formula, space group, observed, functional, remark, ΔEf [eV/atom]
iron telluride (FeTe), P6₃/mmc, -, r2SCAN, -, 0.11
NaInAs, C2/m, -, r2SCAN, -, -0.48
La2Pd4As3Sb, P-4m2, -, HSE06, doubtful: it includes the strain energy of another functional's geometry, -1.09
HfFeNiSi2, Cccm, -, SCAN, doubtful: it includes the strain energy of another functional's geometry, -0.66
V₂Ti₂O₇, C2/m, -, r2SCAN, -, -2.96
VNiSi, P6₃/mmc, -, r2SCAN, -, -0.50
BaBiS₃, Pm3̄m, -, WC, -, -0.81
V2CoGa, Immm, -, RPA@r2SCAN, -, -0.22
LaSc₃O₆, R3̄, -, r2SCAN, -, -3.70
CaCuP, Amm2, -, PET-OMat-S (machine-learned potential), -, -0.84
Pt₇In, Fm3̄m, -, BLYP, -, -0.16
BaLi2HfSe4, I-42m, -, r2SCAN, -, -1.69
K2PtI3Br, Amm2, -, r2SCAN, -, -1.23
ordered Zr₂CTe₀.₅Se₀.₅, P6̄m2, -, r2SCAN+rVV10, -, -1.27
ZnAc₂O₄, I4/mmm, -, r2SCAN, -, -3.06
Ru₄Ni₅, I4/mmm, -, MACE-MPA-0 (machine-learned potential), -, 0.13
PtGeTe, Pca2₁, -, HSE06, doubtful: it includes the strain energy of another functional's geometry, -0.59
FeCo₆Sb, P4/mmm, -, LDA, doubtful: it includes the strain energy of another functional's geometry, 0.10
ZnGeIn₂O₅, P3m1, -, rev-vdW-DF2, -, -1.34
C7H5As, Pc, -, r2SCAN, doubtful: it includes the strain energy of another functional's geometry, 0.24
cadmium titanate (CdTiO₃), Pnma, CdTiO3 (α): formation enthalpy = -294.42 kcal/mol (298 K), optPBE-vdW, doubtful: it includes the strain energy of another functional's geometry, -2.46
ordered CuIn₀.₅Ga₀.₅Se₂, I4̄, -, HSE06, -, -0.52
VCrC, P3̄1m, -, SevenNet-l3i5 (machine-learned potential), -, -0.35
Ti₂Nb₃Cu₅, P4/mmm, -, rVV10, doubtful: it includes the strain energy of another functional's geometry, 0.05
Hg4SSe2Te, C2, -, PET-OMAD-S (machine-learned potential), -, -0.17
MoCr₅, Cmmm, -, revTPSS, doubtful: it includes the strain energy of another functional's geometry, 0.09
RuIrNi₂Al₄, Pmm2, -, TPSS, doubtful: it includes the strain energy of another functional's geometry, -0.75
Mg₄PdAg₂, R3̄m, -, PET-OMat-S (machine-learned potential), -, -0.33
KBi2NbO6, R3, -, WC, -, -1.86
Pb₂GeHgTe₄, Cmmm, -, TM, doubtful: it includes the strain energy of another functional's geometry, -0.15
ordered LaTiHf₀.₅Zr₀.₅Pt₂, C222, -, SevenNet-0 (machine-learned potential), doubtful: it relaxed to a cell whose proportions differ from the given one's by over 8%, -0.89
BeCdHg4Zn2Te8, Cm, -, r2SCAN, -, -0.32